formula & symmetry & case & functional & result \\
\hline
Zn2OSe & I-42d & (110) surface, 3.6 Å film & DFT-HSE06 & average nearest-neighbor distance 2.013 Å; distance between the top and bottom atomic planes of the slab 2.866 Å; minimum interatomic distance 1.889 Å \\
In3GaAl8As12 & Cm & - & DFT (LDA) & average electron effective mass 0.07 mₑ \\